Calculated properties

1. ordered LiCl0.5Br0.5 (Pmc2_1): PET-OMat-S (machine-learned potential) heat of formation -1.8 eV atom⁻¹